Computed values

## wurtzite GaN (space group P63mc), Ca on Ga's site next to Mn on Ga's site
HSE06 results
net spin moment (charge +1): 2 μB
net spin moment (charge 0): 3 μB
net spin moment (charge -1): 4 μB
net spin moment (charge -2): 5 μB

## 4H-SiC (space group P63mc), F on C's site next to P on C's site
HSE06 results
remark: F_C–P_C(+4) may not be converged
net spin moment (charge +4): 0 μB

## monoclinic zirconium dioxide (space group #14), lanthanum-nitrogen pair (LaZr–NO)
HSE06 results
remark: the host may rearrange around La_Zr–N_O(+6); La_Zr–N_O(+6) may not be converged
net spin moment (charge +6): 0 μB

## monoclinic HfO2 (space group P21/c), Ta on Hf's site next to interstitial N
HSE06 results
remark: Ta_Hf–N_i can rearrange into a lower defect
net spin moment (charge +4): 0 μB
net spin moment (charge +3): 1 μB
net spin moment (charge +2): 0 μB
net spin moment (charge 0): 0 μB
net spin moment (charge -3): 1 μB

## α-aluminum oxide (space group #167), silicon substitutional on aluminum (SiAl)
HSE06 results
remark: some electrons of Si_Al(-3) may be the host's own
net spin moment (charge -3): 0 μB

## wurtzite aluminum nitride, beryllium-zinc pair (BeAl–ZnAl)
HSE06 results
remark: another spin is within 0.1 eV
net spin moment (charge +1): 1 μB
net spin moment (charge 0): 0 μB

## diamond cubic Si (space group Fd-3m), Ge on Si's site next to interstitial Cu
HSE06 results
net spin moment (charge +1): 0 μB
net spin moment (charge 0): 1 μB

## monoclinic ordered Hf0.5Zr0.5O2 (space group #7), yttrium substitutional on hafnium (YHf), ordered alloy structure
HSE06 results
net spin moment (charge 0): 1 μB
net spin moment (charge -1): 0 μB

## beta-gallium(III) oxide, hafnium-sulfur pair (HfGa–SO)
HSE06 results
net spin moment (charge +3): 0 μB
net spin moment (charge +1): 0 μB

## alpha-quartz SiO2 (space group P3221), C on Si's site next to a vacancy of O
HSE06 results
net spin moment (charge -1): 1 μB
net spin moment (charge -2): 0 μB

## rhombohedral perovskite LAO, hafnium-vacancy pair (HfAl–VAl)
HSE06 results
remark: the host may rearrange around Hf_Al–v_Al(+2)
net spin moment (charge +2): 2 μB